{"compound": "ordered YSc₀.₅In₀.₅N₂", "space_group": "Cmmm", "system": "at a pressure of 2 GPa", "method": "DD-RSH-CAM", "calculated electronic band gap [eV]": 2.1}
{"compound": "Fr₂CuAgSO₃", "space_group": "Cm", "method": "HISS", "calculated electronic band gap [eV]": 2.8}
{"compound": "In5As4Sb", "space_group": "I-4", "system": "+1.2% shear strain between [001] and [110]", "method": "r2SCAN", "remark": "doubtful: the gap is so narrow that the bands may be crossed or inverted", "calculated electronic band gap [eV]": 0.0}
{"compound": "V₂NiSi₂", "space_group": "P4/mbm", "method": "HSE06", "calculated electronic band gap [eV]": 0.0}
{"compound": "ordered Hg₀.₂Zn₀.₈S₀.₂Te₀.₈", "space_group": "R3m", "system": "under uniaxial strain of +1% in the [1-100] direction", "method": "HSE06", "calculated electronic band gap [eV]": 0.7}
{"compound": "BaMg2Sb2", "space_group": "I4/mmm", "method": "HSE06", "calculated electronic band gap [eV]": 0.9}
{"compound": "ordered Ba₀.₅Ca₀.₅Pd₂Zn₂", "space_group": "Cmmm", "method": "SOGGA11", "calculated electronic band gap [eV]": 0.0}
{"compound": "Co4Pd5", "space_group": "I4/mmm", "method": "r2SCAN", "calculated electronic band gap [eV]": 0.0}